Pca2_1 HfO2 (011) slab in vacuum (8 cation layers), polar axis c, at -1.5% biaxial strain, bare, faces named by its polarization as cut by r2SCAN+rVV10 (remark: not checked against measurements; the film left that phase as it relaxed, and what it became depends on the search) -> (E_slab − N·E_bulk)/(2A), with E_bulk at the same strain as the slab 1.750 J/m2, relative energy (unstrained monoclinic P21/c bulk taken as zero) 556.5 meV per cation, vacuum level offset ΔE_vac (positive polar face minus negative polar face) 0.00 eV
Pca2_1 Hf0.5Zr0.5O2 (111) slab in vacuum (5 cation layers), polar axis c, Hf and Zr in alternate planes, with 3 NH3 taken up on each face per 45 Å² cell by one-shot HSE06 on r2SCAN+rVV10 orbitals and geometries (remark: not checked against measurements; includes the effect of the field from its faces' net charge) -> slab energy in excess of the bulk crystal and free NH3 at 0 K, divided by the total area of both surfaces 0.500 J/m2, relative energy ΔE taking the bulk m-phase (P21/c) and isolated NH3 at 0 K as zero 207.9 meV per cation, [E(slab + n NH3) − E(bare slab) − n E(NH3)]/n -0.751 eV
a free-standing (001) film of 2 cation layers cut from polar orthorhombic (Pca21) ZrO2, polar axis c, with 2 × (O replaced by 2 F) on each face per 27 Å² cell, faces named by its polarization as cut by LDA on r2SCAN+rVV10 geometries (remark: not checked against measurements; the film left that phase as it relaxed, and what it became depends on the search) -> slab excess energy over the bulk crystal and isolated HF and H2O at 0 K, divided by the combined area of both faces -1.496 J/m2, formation energy relative to bulk monoclinic P21/c and gas-phase HF and H2O at 0 K -1206.2 meV per cation, vacuum level offset ΔE_vac (positive polar face minus negative polar face) 0.00 eV